formula & system & functional & volume per atom [Å³/atom] \\
\hline
L10 TiGa & under uniaxial strain of +1.2% in the [001] direction & DFT-PBE & 16 \\